Zn₄B₂S₆O₂₅ (#147) was studied in DFT (r2SCAN), where its me* in the ab plane equals 0.65 m_0 and its effective mass of electrons along the crystallographic c axis equals 0.53 m_0. WHf₆Sb₂ (#189) was studied in DFT (r2SCAN), where its unscreened plasma energy of the conduction electrons equals 2.27 eV, its minimum unscreened plasma energy over polarizations equals 1.77 eV, its energy of the lowest plasmon mode equals 18.33 eV, its solar absorptance of an opaque sample equals 44 %, its daylight transmission at 10 nm thickness equals 22 % and its spectral width of the hyperbolic regime equals 0.00 eV.